[r²SCAN] tetragonal FeGeMn₂N (P4/mmm, tetragonal): site magnetic moment (max.) = 3.11 μ_B, magnetisation μ0M = 0.51 T, magnitude of the spin polarisation of the Fermi-level density of states = 6 %, energy change from FM to the most stable non-FM ordering = -142 meV per magnetic atom
[r²SCAN] trigonal Cu₁₈MnP₁₈Sr₁₇ (P3m1, trigonal) (remark: the magnetic order is undecided): site magnetic moment (max.) = 4.25 μ_B, magnetisation μ0M = 0.00 T, magnitude of the spin polarisation of the Fermi-level density of states = 0.00 %, energy change from FM to the most stable non-FM ordering = -3 meV per magnetic atom